Computed values

According to HSE06 hybrid DFT, the (112̄0) face of hexagonal Ga1 Mg1 [P6̄m2, #187] (6.3 Å film) (remark: doubtful) has a mean density of states in a window of roughly ±0.2 eV centred on EF of 0.371 states/eV per atom.

At the HSE06 hybrid DFT level, the (100) surface of SrLaNiO4 [I4mm] (7.6 Å film) shows a mean density of states in a window of roughly ±0.2 eV centred on EF of 0.061 states/eV per atom, a spin polarization around the Fermi energy of 100 % and a max. atomic spin moment ms of 1.354 Bohr magnetons.